With vdW-DF-C09, we obtain for Pt2RhCo4Ni (P4/mmm) (remark: doubtful: it includes the strain energy of another functional's geometry) a formation energy of -0.01 eV per atom.

With MACE-MPA-0 (machine-learned potential), we obtain for Ga3Al4N3As4 (Imm2) (remark: doubtful: it relaxed to a cell whose proportions differ from the given one's by over 8%) a formation energy of -0.40 eV per atom.

With RPA@r²SCAN, we obtain for Ni2B3 (P63/mmc) a formation energy of 0.12 eV per atom.

With DFT-HSE06, we obtain for Ta3Pt2Ni (P21/m) a formation energy of -0.50 eV per atom.

Calculations on Au4CuZnGa2 (P4/mmm) with MS2 (remark: doubtful: it includes the strain energy of another functional's geometry) yield a formation energy of -0.16 eV per atom.

With DFT-r2SCAN, we obtain for BeCd3Se2Te2 (Pmm2) a formation energy of -0.59 eV per atom.

Calculations on LaNi4Ge (Cmmm) with DFT-r2SCAN (remark: doubtful: it includes the strain energy of another functional's geometry) yield a formation energy of -0.44 eV per atom.

With DFT-HSE06, we obtain for MgAg2Cd (P4/mmm) a formation energy of -0.17 eV per atom.

With PET-OMat-S (machine-learned potential), we obtain for Nb3Si2 (P4/mbm) a formation energy of -0.65 eV per atom.

With DFT-HSE06, we obtain for TiTaFePt (F-43m) (remark: doubtful: it includes the strain energy of another functional's geometry) a formation energy of -0.37 eV per atom.

Calculations on Si3GeC4 (Cm) (ordered Cm structure with 42% unlike-atom pairs) with DFT (LDA) (remark: doubtful: it includes the strain energy of another functional's geometry) yield a formation energy of -0.08 eV per atom.

With vdW-DF3-opt2, we obtain for AuGaS2 (I-42d) a formation energy of -0.42 eV per atom.

Calculations on RhCo6 (C2/m) with r²SCAN-L (remark: doubtful: it includes the strain energy of another functional's geometry) yield a formation energy of 0.05 eV per atom.

With DFT-r2SCAN, we obtain for PdGa6 (P4/mmm) a formation energy of -0.06 eV per atom.

With DFT-r2SCAN, we obtain for Mn2Co3Al (Cmmm) (remark: doubtful: it includes the strain energy of another functional's geometry) a formation energy of -0.30 eV per atom.

Calculations on Rh3P2 (P-4m2) with PET-OMat-S (machine-learned potential) yield a formation energy of -0.69 eV per atom.